Relaxed structures from a DFT study of an O vacancy near the interface of SiO2 on 4H-SiC(1-100)

They can include metastable forms and reference structures, such as a clean host or a free molecule. Learned potentials proposed many of the starting structures, and made any amorphous part.

A periodic cell (C160H8O137Si224), relaxed in HSE06:
529
Lattice="12.3112 10.0772 0 -12.3112 10.0772 0 -0.1149 0.7693 25.09" pbc="T T T"
Si -4.681 5.165 0.198
Si 4.533 5.281 0.186
C -4.537 7.07 0.202
C 7.772 7.067 0.205
C -7.699 7.191 0.168
C 1.494 7.182 0.235
C 4.615 7.195 0.163
H -9.269 10.028 0.19
H 3.039 10.032 0.186
Si -4.678 15.237 0.195
Si 4.529 15.355 0.188
Si 1.484 5.292 0.325
Si 1.482 15.369 0.333
C 1.495 17.259 0.254
Si -1.559 5.142 0.37
C -1.56 7.034 0.372
Si -1.559 15.221 0.376
C -1.563 17.113 0.383
Si 3.033 2.786 1.134
C -3.156 4.541 1.145
Si -9.249 7.761 1.143
Si -6.139 7.77 1.062
Si 3.061 7.763 1.133
Si 6.173 7.77 1.063
Si 3.029 12.862 1.138
C -3.155 14.617 1.149
C -6.23 14.654 1.062
C 6.079 14.655 1.063
Si -0.011 2.648 1.174
Si -3.121 2.696 1.243
C -0.005 4.535 1.188
C 3.04 4.68 1.196
Si -3.09 7.756 1.205
Si -0.024 7.758 1.189
Si 9.219 7.755 1.212
C -9.262 9.63 1.213
C -0.072 9.636 1.207
C 3.047 9.631 1.208
C -6.139 9.654 1.177
C -3.115 9.652 1.199
C 6.175 9.655 1.176
C 9.198 9.652 1.199
Si -0.014 12.723 1.175
Si -6.21 12.768 1.154
Si -3.122 12.773 1.247
Si 6.101 12.77 1.153
C -0.007 14.611 1.195
C 3.037 14.755 1.2
Si -0.025 17.836 1.199
C -0.07 19.714 1.212
C 1.535 2.088 2.042
Si -7.713 10.281 2.036
Si 4.597 10.28 2.032
C -7.756 12.18 2.017
C 1.531 12.164 2.045
C 4.554 12.18 2.015
C -1.563 2.08 2.084
Si -10.806 10.271 2.056
Si -4.643 10.267 2.106
Si -1.584 10.263 2.11
Si 1.503 10.271 2.053
Si 7.67 10.267 2.104
Si 10.728 10.263 2.111
C -4.675 12.163 2.084
C -1.565 12.157 2.089
C 7.637 12.163 2.08
Si -6.199 5.219 2.883
Si -3.129 5.213 2.926
Si 6.114 5.219 2.884
C -6.159 7.118 2.861
C -0.022 7.102 2.949
C 3.055 7.141 2.923
C 6.152 7.118 2.861
Si -3.13 15.29 2.931
C 3.056 17.217 2.931
Si -0.025 5.202 2.957
Si 3.048 5.253 2.958
C -3.1 7.109 2.956
Si -0.028 15.278 2.965
Si 3.045 15.33 2.962
C -3.101 17.185 2.961
C -0.023 17.179 2.957
Si -1.567 2.705 3.842
Si 1.516 2.709 3.823
C -4.667 4.596 3.809
C -1.582 4.593 3.823
C 1.514 4.598 3.849
C 4.589 4.603 3.814
Si -4.645 7.738 3.818
Si -1.561 7.734 3.842
Si 1.514 7.749 3.829
Si 7.665 7.737 3.82
Si -7.705 7.755 3.791
Si 4.605 7.754 3.787
C -10.808 9.636 3.833
C -7.713 9.643 3.816
C 1.5 9.637 3.83
C 4.596 9.643 3.811
Si -7.738 12.789 3.808
Si -4.658 12.786 3.842
Si -1.57 12.783 3.849
Si 1.512 12.786 3.827
Si 4.571 12.789 3.805
Si 7.653 12.786 3.837
C -4.666 14.673 3.815
C -1.585 14.67 3.832
C 4.586 14.68 3.814
Si -1.562 17.81 3.847
Si 1.515 17.826 3.835
C -4.641 9.626 3.859
C -1.575 9.623 3.864
C 7.67 9.625 3.857
C 10.738 9.622 3.865
C 1.511 14.675 3.856
Si -0.029 0.187 4.729
C -0.028 2.084 4.714
Si -9.261 10.264 4.707
Si -6.186 10.268 4.718
Si -3.107 10.263 4.744
Si -0.032 10.265 4.73
Si 3.047 10.264 4.702
Si 6.125 10.267 4.712
Si 9.205 10.261 4.74
C -9.265 12.16 4.706
C -6.198 12.161 4.702
C -3.112 12.16 4.731
C -0.032 12.162 4.722
C 3.043 12.16 4.705
C 6.112 12.16 4.694
C 9.201 12.159 4.721
Si -4.655 5.23 5.59
Si -1.577 5.229 5.599
Si 1.504 5.23 5.62
Si 4.588 5.231 5.59
C -7.715 7.127 5.578
C -4.646 7.122 5.594
C -1.568 7.119 5.614
C 1.508 7.124 5.611
C 4.595 7.127 5.575
C 7.665 7.121 5.596
Si -4.655 15.306 5.597
Si -1.581 15.305 5.611
Si 1.499 15.306 5.628
Si 4.585 15.308 5.589
C -1.568 17.195 5.619
C 1.509 17.2 5.617
Si -0.038 2.711 6.484
C -3.11 4.599 6.483
C -0.047 4.6 6.498
C 3.049 4.6 6.497
Si -3.107 7.749 6.493
Si -0.036 7.747 6.504
Si 3.055 7.746 6.482
Si 6.13 7.748 6.474
Si -6.18 7.75 6.476
C -9.266 9.634 6.485
C -6.181 9.638 6.488
C -3.102 9.637 6.511
C -0.037 9.636 6.503
C 3.042 9.635 6.479
C 6.128 9.636 6.481
C 9.211 9.634 6.508
Si -9.271 12.786 6.475
Si -6.189 12.786 6.469
Si -3.108 12.788 6.506
Si -0.044 12.788 6.495
Si 3.036 12.786 6.474
Si 6.12 12.785 6.459
Si 9.206 12.787 6.492
C -6.193 14.673 6.476
C -3.114 14.677 6.499
C -0.052 14.677 6.512
C 3.047 14.677 6.5
C 6.116 14.673 6.466
Si -3.107 17.823 6.496
Si -0.035 17.822 6.509
Si 3.056 17.823 6.487
C -0.033 19.71 6.502
Si 4.584 10.264 7.35
C -7.726 12.159 7.332
C 4.583 12.159 7.323
C 7.66 12.161 7.349
C -1.565 2.092 7.394
C 1.492 2.083 7.356
Si -10.809 10.266 7.377
Si -7.725 10.265 7.359
Si -4.643 10.272 7.38
Si -1.567 10.274 7.404
Si 1.501 10.267 7.375
Si 7.668 10.268 7.369
Si 10.749 10.27 7.396
C -4.652 12.165 7.369
C -1.57 12.173 7.413
C 1.49 12.161 7.36
C -6.172 7.123 8.245
C 6.138 7.121 8.242
Si -6.194 15.307 8.245
Si 6.116 15.308 8.232
Si -3.108 5.235 8.26
Si -0.058 5.232 8.28
Si 3.046 5.227 8.281
C -3.107 7.128 8.268
C -0.046 7.125 8.288
C 3.054 7.122 8.268
Si -3.115 15.311 8.283
Si -0.065 15.307 8.297
Si 3.045 15.305 8.285
C -3.107 17.203 8.272
C -0.045 17.199 8.293
C 3.056 17.2 8.273
Si 1.478 2.702 9.121
C -4.661 4.601 9.09
C 1.48 4.592 9.145
Si -7.694 7.739 9.143
Si 1.505 7.748 9.149
Si 4.615 7.737 9.135
Si 7.668 7.752 9.149
C -7.718 9.623 9.124
C 4.59 9.621 9.112
C 7.677 9.638 9.139
Si -7.723 12.788 9.083
Si -4.656 12.796 9.141
Si 1.476 12.78 9.128
Si 4.585 12.787 9.073
Si 7.658 12.791 9.113
C -4.667 14.683 9.128
Si -1.565 2.72 9.179
C -1.591 4.612 9.208
C 4.598 4.599 9.166
Si -4.642 7.758 9.151
Si -1.589 7.757 9.184
C -10.817 9.633 9.156
C -4.635 9.645 9.151
C -1.565 9.648 9.182
C 1.493 9.635 9.152
C 10.753 9.642 9.174
Si -1.573 12.799 9.207
C -1.602 14.69 9.239
C 1.478 14.67 9.153
C 4.601 14.676 9.164
Si -1.587 17.829 9.185
Si 1.506 17.824 9.155
C -9.269 12.126 9.901
C 3.044 12.128 9.903
C 6.103 12.15 9.944
Si -9.258 10.231 10.005
Si 3.054 10.232 9.997
Si -6.188 10.276 9.999
Si 6.122 10.267 9.98
Si 9.214 10.283 10.036
C -6.21 12.161 9.973
C 9.19 12.164 10.009
C -0.024 2.102 10.101
Si -3.103 10.29 10.059
Si -0.03 10.277 10.084
C -3.129 12.177 10.056
C -0.022 12.181 10.115
Si -0.029 20.352 10.085
Si -4.669 5.242 10.833
Si 1.468 5.239 10.91
C -7.65 7.119 10.926
C -4.637 7.141 10.931
C 1.509 7.129 10.925
C 4.658 7.119 10.917
C 7.673 7.144 10.932
Si -4.69 15.32 10.888
Si 1.468 15.316 10.919
C 1.509 17.206 10.931
Si 4.631 5.225 10.974
Si -1.603 5.264 11.013
C -1.61 7.158 10.988
Si 4.64 15.302 10.972
C -1.608 17.236 10.993
Si -1.625 15.343 11.056
Si -9.291 12.778 11.594
Si 3.025 12.778 11.599
C 3.017 4.588 11.728
C 6.13 9.68 11.745
Si -6.258 12.777 11.729
Si 6.06 12.761 11.69
C 3.024 14.667 11.734
C -3.199 4.57 11.771
Si 3.104 7.701 11.756
Si -6.141 7.812 11.828
Si -0.039 7.766 11.802
Si 6.167 7.806 11.817
C -9.245 9.571 11.786
C 3.071 9.573 11.773
C -6.179 9.686 11.761
C -3.1 9.709 11.846
C 9.218 9.71 11.825
Si -3.129 12.786 11.842
Si 9.204 12.769 11.779
C 6.2 14.632 11.838
Si -0.037 17.845 11.808
Si 3.104 17.776 11.767
Si -0.026 2.755 11.915
C -0.057 4.652 11.922
Si -3.145 7.83 11.868
C -0.025 9.63 11.877
Si -0.023 12.831 11.933
C -6.146 14.649 11.886
C -3.237 14.666 11.861
C -0.06 14.73 11.938
Si -3.143 17.914 11.855
C -0.025 19.708 11.886
C 1.599 2.056 12.639
Si -7.729 10.284 12.64
Si 4.585 10.286 12.629
Si 7.64 10.349 12.636
C -7.818 12.17 12.572
C 4.51 12.175 12.566
C 7.595 12.21 12.61
C -1.586 2.092 12.709
Si -10.746 10.226 12.687
Si 1.568 10.216 12.676
Si -4.677 10.348 12.682
C 1.61 12.125 12.654
C -4.74 12.22 12.677
C -1.585 12.168 12.731
Si -1.552 10.294 12.794
Si 10.755 10.296 12.798
O -3.623 4.944 13.125
O 3.287 6.922 13.204
O -3.704 15.035 13.214
O 3.279 17.002 13.217
O -0.083 7.102 13.3
O -0.078 17.186 13.308
Si 2.983 5.337 13.425
O 6.392 7.482 13.45
Si 2.985 15.414 13.436
O -5.928 7.509 13.454
O -3.343 7.567 13.495
Si 7.147 14.525 13.495
O -3.335 17.669 13.485
Si 0.078 5.509 13.609
Si 0.081 15.594 13.62
H -1.654 2.492 13.73
Si -5.274 14.575 13.651
H -1.629 12.548 13.761
O 2.099 2.549 13.915
O 2.127 12.595 13.933
O -5.078 12.927 13.909
O 7.306 12.914 13.852
H -7.689 9.835 14.046
H 4.624 9.833 14.033
Si -8.572 12.852 14.096
Si 3.766 12.859 14.103
O 1.565 5.257 14.175
O -10.569 9.726 14.219
O -4.708 9.725 14.19
O 1.743 9.662 14.187
O 7.593 9.753 14.151
O 1.564 15.329 14.183
O 4.004 4.402 14.298
Si -4.653 8.099 14.325
Si 7.659 8.133 14.293
O 3.994 14.481 14.31
O -1.466 9.807 14.359
O 10.819 9.828 14.375
O -5.696 5.125 14.822
O -0.905 5.097 14.82
O -0.906 15.198 14.833
O 4.236 12.154 15.448
O -8.152 12.142 15.451
Si 1.81 8.938 15.627
O 2.83 7.668 15.709
O 2.824 17.819 15.736
Si 1.797 19.085 15.664
O -4.633 7.814 15.915
O 7.646 7.864 15.874
O 0.279 8.486 15.945
Si -1.082 9.38 15.88
Si -6.087 15.135 15.937
Si -1.117 19.477 15.902
O 0.267 18.622 15.967
O 5.208 6.347 16.148
O -1.228 3.087 16.446
Si -0.908 4.671 16.38
O -1.185 13.144 16.401
Si -0.887 14.735 16.382
Si 6.145 15.218 16.362
O -7.213 6.376 16.487
O -2.322 8.666 16.604
O -2.338 18.712 16.616
Si 4.122 7.43 16.684
O 2.382 10.043 16.675
O -9.956 10.098 16.741
O -6.714 13.852 16.741
O -4.649 15.251 16.666
Si -8.292 7.516 16.825
O -0.727 10.661 16.775
O 11.506 10.681 16.818
O 4.734 8.942 16.937
Si -8.014 12.915 16.865
Si 4.287 12.86 16.9
O 5.564 13.823 16.937
O 0.538 4.899 17.114
O -7.624 9.003 17.061
O 3.05 13.866 17.146
O 0.557 14.959 17.117
O 3.065 3.843 17.156
O -4.807 5.246 17.176
O -2.097 5.428 17.15
Si -3.778 8.335 17.227
Si 8.493 8.322 17.203
O -2.056 15.464 17.206
Si -0.539 12.081 17.434
Si -0.559 2.024 17.464
Si 3.716 10.057 17.605
O 1.001 2.396 17.672
Si -8.628 10.153 17.684
O 1.007 12.455 17.712
Si 1.607 3.892 17.834
Si 1.611 13.952 17.848
Si -3.553 15.516 17.813
O 4.314 11.548 17.854
O -7.986 11.636 17.87
Si -3.473 5.511 17.997
O -4.521 9.607 17.957
O 7.795 9.6 17.965
O 3.497 6.977 18.119
O -3.772 17.099 18.207
O 3.273 17.208 18.213
O -3.615 7.117 18.319
O -1.202 2.159 18.931
O -1.235 12.208 18.875
O -3.699 14.372 18.971
O -3.446 4.349 19.143
O 3.318 9.483 19.062
O -9.024 9.628 19.167
O 1.825 4.289 19.381
O 1.854 14.374 19.385
Si 3.425 7.911 19.45
Si -8.951 8.048 19.546
Si -4.305 10.177 19.494
Si 8.019 10.186 19.497
O -2.731 9.785 19.632
O 9.589 9.778 19.637
O -4.469 11.83 19.773
O 7.89 11.847 19.776
O 4.843 7.693 20.172
O -7.496 7.751 20.168
Si -3.83 13.326 20.232
O 2.1 7.56 20.289
O -0.577 8.205 20.328
Si 8.553 13.315 20.31
O 2.086 17.77 20.444
O -0.609 18.251 20.36
Si -1.013 2.171 20.536
O -5.302 9.287 20.467
O 7.005 9.306 20.462
Si -1.045 12.273 20.478
Si -1.628 9.391 20.741
Si -1.635 19.458 20.76
Si 1.217 4.342 20.875
Si 1.22 14.42 20.868
O 0.199 3.099 21.049
O 0.417 5.753 21.024
Si 0.662 7.359 20.999
O -0.816 10.768 21.04
O -2.43 12.948 20.954
O 0.173 13.195 20.993
O 0.446 15.841 21.029
O -2.403 2.788 21.075
Si -6.204 8.052 21.082
Si 6.12 8.057 21.08
O 11.533 10.729 21.053
Si 0.635 17.45 21.062
O -5.382 6.662 21.263
O 6.964 6.689 21.275
O 7.789 14.247 21.438
O -4.528 14.272 21.394
O -2.597 8.954 21.949
O 2.441 4.158 21.954
O 9.689 8.966 21.962
O 2.425 14.212 21.965
Si -4.507 5.633 22.173
Si -4.491 15.714 22.169
O -3.07 6.415 22.358
O -3.052 16.49 22.37
O 0.718 7.907 22.506
O -6.819 8.348 22.54
O 5.493 8.361 22.531
O 0.645 17.975 22.577
Si -2.916 7.877 23.075
O -9.37 8.977 23.142
O 2.951 9.004 23.14
Si -2.924 17.957 23.084
Si 2.744 4.513 23.504
Si 2.735 14.584 23.509
Si 1.419 8.795 23.637
Si -7.832 8.932 23.63
Si 4.487 8.942 23.626
O -4.988 5.458 23.726
O -11.546 10.299 23.706
O 0.749 10.292 23.69
O -4.973 15.525 23.721
Si 1.411 18.869 23.661
O 4.092 5.424 23.768
O -7.337 10.493 23.759
O 4.982 10.502 23.756
O 4.085 15.495 23.772
O 1.457 5.418 23.921
O -4.283 8.234 23.922
O 8.014 8.229 23.924
O -1.823 10.944 23.915
O 10.498 10.945 23.917
O -4.662 10.977 23.885
O 7.655 10.978 23.884
O 1.453 15.496 23.927
H -1.625 5.489 24.051
O -1.636 8.095 24.054
H -1.62 15.571 24.057
O -1.654 18.187 24.068
Si -0.326 1.035 24.586
O 2.862 3.268 24.579
Si -0.332 11.11 24.581
Si -6.136 11.195 24.576
Si 6.183 11.199 24.576
Si -3.242 11.284 24.627
Si 9.076 11.284 24.625
O 2.855 13.34 24.585
O -0.089 2.651 24.787
O -0.095 12.726 24.787
O -6.349 12.801 24.767
O 5.967 12.805 24.766
O -3.229 12.903 24.837
O 9.087 12.904 24.834
